r2SCAN+rVV10 run on clean W(110), full inhibitor layer of (diethylamino)trimethylsilane (bound by SiMe3(NEt2) → SiC7H18N* + ½ H2), inhibitor coverage 2.0 nm⁻² (molecules), 1.48 nm² cell finished: largest opening diameter after removal of the most weakly bound molecule = 6.2 Å, van der Waals surface coverage = 0.94, diameter of the largest gap in the layer = 1.3 Å, ⟨z_top⟩ of the adsorbed molecules relative to the surface = 5.5 Å
r2SCAN+rVV10 run on clean Cu(111), full inhibitor layer of (diethylamino)trimethylsilane (bound by SiMe3(NEt2) → SiC7H18N* + ½ H2), inhibitor coverage 1.3 nm⁻² (molecules), 1.48 nm² cell (remark: the full layer is unfavourable at 200 °C and 100 Pa; this layer may not form) finished: largest opening diameter after removal of the most weakly bound molecule = 7.2 Å, van der Waals surface coverage = 0.70, diameter of the largest gap in the layer = 5.0 Å, ⟨z_top⟩ of the adsorbed molecules relative to the surface = 6.6 Å
r2SCAN+rVV10 run on a-HfO₂ (6.7 OH/nm²), full inhibitor layer of pyridine (bound by pyridine → pyridine*), inhibitor coverage 1.7 nm⁻² (molecules), 1.19 nm² cell (remark: one more molecule would fit; one patch of a glass that a learned potential made; this layer may not form) finished: largest opening diameter after removal of the most weakly bound molecule = 9.1 Å, van der Waals surface coverage = 0.38, diameter of the largest gap in the layer = 7.4 Å, ⟨z_top⟩ of the adsorbed molecules relative to the surface = 3.2 Å
r2SCAN+rVV10 run on clean Mo(110), full inhibitor layer of methanethiol (bound by MeSH → CH3S* + ½ H2), inhibitor coverage 7.8 nm⁻² (molecules), 1.54 nm² cell (remark: its electronic state is in doubt) finished: largest opening diameter after removal of the most weakly bound molecule = 1.2 Å, van der Waals surface coverage = 0.98, diameter of the largest gap in the layer = 0.6 Å, ⟨z_top⟩ of the adsorbed molecules relative to the surface = 4.2 Å
r2SCAN+rVV10 run on a-Al₂O₃ (7.2 OH/nm²), full inhibitor layer of butyl(dimethylamino)dimethylsilane (bound by SiMe2(nBu)(NMe2) + H* → SiC6H15* + C2H7N), inhibitor coverage 2.7 nm⁻² (molecules), 1.11 nm² cell (remark: one patch of a glass that a learned potential made; the slab has a lower form) finished: largest opening diameter after removal of the most weakly bound molecule = 3.7 Å, van der Waals surface coverage = 0.95, diameter of the largest gap in the layer = 0.9 Å, ⟨z_top⟩ of the adsorbed molecules relative to the surface = 5.5 Å
r2SCAN+rVV10 run on bare Ru(0001), full inhibitor layer of acetone (bound by acetone → C3H5O* + ½ H2), 1.57 nm² cell, 4.4 molecules per nm² finished: largest opening diameter after removal of the most weakly bound molecule = 2.0 Å, van der Waals surface coverage = 0.93, diameter of the largest gap in the layer = 1.4 Å, ⟨z_top⟩ of the adsorbed molecules relative to the surface = 4.4 Å
r2SCAN+rVV10 run on methylated amorphous SiO2 (a model of SiOCH), with 2.8 Si-CH3 and 1.4 OH per nm², full inhibitor layer of butyltrihydroxysilane (bound by Si(nBu)(OH)3 → SiC4H11O3* + H*, opening a bond of the surface), 1.45 nm² cell, 2.8 molecules per nm² (remark: one patch of a glass that a learned potential made; the slab may have a lower form) finished: largest opening diameter after removal of the most weakly bound molecule = 3.7 Å, van der Waals surface coverage = 0.91, diameter of the largest gap in the layer = 1.7 Å, ⟨z_top⟩ of the adsorbed molecules relative to the surface = 4.9 Å
r2SCAN+rVV10 run on a-Si₃N₄ with an areal density of 4.3 per nm² for NH₂ and 4.3 per nm² for NH, full inhibitor layer of pivalic acid (bound by tBuCOOH + NH2* → C5H9O2* + NH3), inhibitor coverage 3.4 nm⁻² (molecules), 1.16 nm² cell (remark: one patch of a glass that a learned potential made; the slab has a lower form) finished: largest opening diameter after removal of the most weakly bound molecule = 4.2 Å, van der Waals surface coverage = 0.94, diameter of the largest gap in the layer = 0.9 Å, ⟨z_top⟩ of the adsorbed molecules relative to the surface = 4.2 Å